First-principles data

crystal  space group  theory  remark  surface energy γ [J/m2]
tetragonal CuIn2PSe2(001) slab  I-4m2  r²SCAN+rVV10  -  0.38
rhombohedral tetraarsenic trisulfide(11-23) slab  R-3m  r²SCAN+D4  perhaps lowered by a distortion  0.42